compound  space group  system  method  remark  result
HfO2 (hafnium(IV) oxide)  No. 29  Ca replacing Hf (CaHf), with the pure elements as reservoirs  rev-vdW-DF2 with HSE06 band edges  not checked against measurements  defect formation energy at mid-gap 2.55 eV; thermodynamically stable charge state at EF = E_VBM + Eg/2 -2 e
HfRh  Pm-3m  r2SCAN structure  r2SCAN + Boltzmann transport with a constant relaxation time  this method missed its lab check on Hall coefficients for a constant mean free path; the lattice has imaginary phonons at 295 K in one or more functionals  ordinary Hall coefficient for ωcτ ≪ 1 at 295 K (RH < 0 for electrons) -0.654 ×10⁻¹⁰ m³/C
wurtzite-type Ga0.75Sc0.25N with gadolinium substituted on 8.33% of the cation sites  -  stress-free, one quasi-random Ga32Sc12Gd4N48 cell, uniform polarization reversal through the layered hexagonal structure  r2SCAN+rVV10  4f levels left out  VTS per cation 24.22 Å3; lattice parameter ratio c/a of the transition-state structure 1.331; calculated energy gap (at the transition state) 1.77 eV
Cd2PdSr  No. 63  r2SCAN structure, axes a < c < b  HSE06 + Boltzmann transport with a constant mean free path  not checked against measurements  orbital MR (B ⊥ I, Bλ = 100 T nm, three-axis average) 2.7 %; orbital MR (B ⊥ I, Bλ = 1000 T nm, three-axis average) 63 %; relative resistivity change from orbital motion in a longitudinal magnetic field, averaged over three axes at Bℓ = 100 T nm 1.2 %; relative resistivity change from orbital motion in a longitudinal magnetic field, averaged over three axes at Bℓ = 1000 T nm 20 %
Al2O3/Al0.25Ga0.75N(0001) interface with a nearby oxygen vacancy  -  3.9 Å into the amorphous Al2O3 from interface 2, the N face, (000-1), of Al0.25Ga0.75N against Al2O3, at a site bonded to 4 Al  DFT-HSE06  one site in one model; this method missed its lab check  isotropic Al-27 hyperfine coupling constant of the atom with the largest spin density, charge state +1 146.1 MHz
gas-phase ion-pair process e + HOCH2CH2OH → CH2OH⁺ + CH2OH⁻ + e  -  parent molecule: ethylene glycol  ωB97M-V//ωB97X-D3(BJ)  not checked against measurements  0 K thermochemical threshold energy 11.26 eV
HCN* dissociation to CN* + H* over ε-TaN(10-11) with N termination  -  -  rev-vdW-DF2  -  breaking C-H bond distance at the TS 1.75 Å; transition-state imaginary-mode wavenumber with immobile slab atoms, sign dropped 785 1/cm; net Bader charge on the adsorbate in the activated complex -1.58 e; zero-point energy correction to the forward activation energy -0.15 eV
clean (110) surface of tungsten  -  reaction Ta(NtBu)(NMe2)3 → C10H26N4Ta* + H* (by C-H scission; Ta(NtBu)(NMe2)3 = (tert-butylimido)tris(dimethylamido)tantalum) at a full inhibitor layer of butanethiol (bound by BuSH → C4H9* + S* + ½ H2; 2.7 per nm²), 1.48 nm² cell, gas at 10 Pa  transition-state theory on optB88-vdW//r2SCAN+rVV10  not checked against measurements; with estimated vibrations  activation energy for reaction out of the adsorbed state from the Arrhenius equation at 250 °C 0.87 eV; log10(k/s⁻¹) from the adsorbed state at 250 °C 0.7; log kb (base 10, backward reaction, s⁻¹) at 250 °C 9.4; lg of the reactive collision probability at the surface at 250 °C -8.9
atomic H adsorbed on Ru(0001) precovered with 3.9 N per nm²  -  1.02 nm² cell  rev-vdW-DF2  this method missed its lab check on clean surfaces; the search may have missed a lower arrangement of the layer  formation energy referenced to gas-phase H2 -0.47 eV; E_ads − E_ads(clean surface), positive if weaker 0.15 eV
amorphous indium gallium zinc oxide with an atomic ratio of In:Ga:Zn = 3:2:1  -  O atom (bonded to 1 In, 2 Ga and 1 Zn; 2.13 Å from the defect) at interstitial H (charge -1; as H on metal; nearest metals In at 1.7 Å, In at 2.0 Å, Ga at 2.6 Å, Ga at 2.7 Å and Ga at 3.5 Å)  HSE06 on r2SCAN geometries  such values missed their lab check; a learned potential made the glass; usually not the lowest form at this charge  C_Q(¹⁷O) -3.59 MHz
non-crystalline InGaZnO4  -  Ga atom (with a share of the trapped electrons; neighbours O at 1.86, 1.87 and 1.99 Å; nearest metal Zn at 2.34 Å; 3.66 Å from the defect) at interstitial H (charge -1; as a hydroxyl; nearest metals Zn at 2.4 Å, Zn at 2.5 Å, Zn at 2.6 Å, In at 2.6 Å and Ga at 2.8 Å)  LAK ΔSCF on r2SCAN geometries  not checked against measurements; a learned potential made the glass; it may ionize in a larger cell; metals trap two of the electrons, and in HSE06 such forms are almost never as stable as charge +1; without the cell's charged background, about 0.2 eV higher per unit of positive charge  EB(Ga 2p) − ⟨EB(Ga 2p, defect-free film)⟩ -0.78 eV
monolayer MoS2  -  one impact of a neutral 25 eV He atom, incident along the normal, aimed at a point 0.1 Å from the highest Mo atom, on a line that passes 1.77 Å from S at the top and 1.80 Å from S at the top, slab at 0 K, at the moment of the greatest force on the projectile  RPBE on r2SCAN geometries  not checked against measurements; one trajectory, not a mean  PE vs. resting slab + distant projectile 24.27 eV